Calculated properties

TaP4 (space group P4/mmm), (101) surface, 10.8 Å film; DFT (PBEsol); mean nearest-neighbour (NN) spacing: 2.254 Å; slab thickness between the outermost nuclei: 9.086 Å; min. internuclear distance: 2.126 Å
NiRu (space group No. 166), neutral Ru monovacancy (V_Ru), 32-atom cell; vdW-DF-cx; DOS within ~0.4 eV of E_F: 1.516 states/eV per atom
AgTi3 (space group No. 221), (111) surface plane, 7.0 Å film; SevenNet-l3i5 (machine-learned potential); surface formation energy: 1.04 J m-2
BiSbSeTe2 (space group No. 12); PET-MAD-S 1.6+D3(BJ) (machine-learned potential); volume: 31.7 Å³/atom